crystal & system & theory & remark & transition level above valence band of 4H-SiC (+2/+1) [eV] & transition level above valence band of 4H-SiC (+1/0) [eV] \\
\hline
near-interface V_C at the polar faces of 4H-SiC under nitrided SiO$_{2}$ & 1.3 Å into the 4H-SiC from interface 1, the Si face, (0001), of 4H-SiC against nitrided SiO2, at a site bonded to 4 Si & TASK & one site in one model; the defect moves or rebonds away from this site; the same calculation in HSE06 missed its lab check & 1.38 & 1.50 \\